Computed values

With HSE06 on r²SCAN geometries, we obtain for an O atom (neighbours Ga at 1.85 Å (which has 3 O), Zn at 2.02 Å (4 O), In at 2.03 Å (4 O); 3.4 Å from the defect) at an O vacancy (charge +1; the missing O was bonded to 2 In, 1 Ga and 1 Zn; nearest metals Ga at 1.8 Å, Zn at 2.3 Å, In at 2.4 Å, In at 3.1 Å and Ga at 3.7 Å) in reduced-density amorphous InGaZnO4 (ρ = 5.24 g cm⁻³) (remark: a learned potential made the glass; this form is never the stable one in HSE06) a s-channel spin population in the atom's projector augmented-wave sphere of 0.008 electrons and a p-orbital spin population in the atom's PAW sphere of 0.037 electrons.